We ran LDA on KBeP in P63/mmc (remark: doubtful: it includes the strain energy of another functional's geometry) and found that its E_form is -0.46 eV/atom.
When ordered AgGa₀.₅Al₀.₅O₂ in I4̄ is calculated with GAM (remark: doubtful), the harmonic mean of the directional hole effective masses is 2.547 m₀.